IrRhCdIn (F-43m, No. 216) / GGA-PBEsol / density of states within about 0.2 eV of the Fermi level 0.339 states/eV per atom / mean Fermi velocity 6.888 10⁵ m/s / shear modulus (Hill average) 70.70 GPa / Young's modulus (Hill average) 188.2 GPa / elastic constant C11 237.0 GPa / elastic constant C12 159.8 GPa